Formula  System  Method  Remark  Fluorine–hafnium bond length to the surface before the kick [angstrom]  pre-recoil Bader charge Q_B of the F that receives the kick [e]  avg. Bader charge (bonded Hf neighbors, pre-kick) [e]
non-crystalline HfO2 with F, in reconstructed form  recoil ejection of F from the surface, outermost F atom with 1 F-Hf bond to the surface, recoil along the outward surface normal, 1.19 nm² cell, 0 K  DFT-r2SCAN  a learned potential made the glass  1.90  -0.68  2.71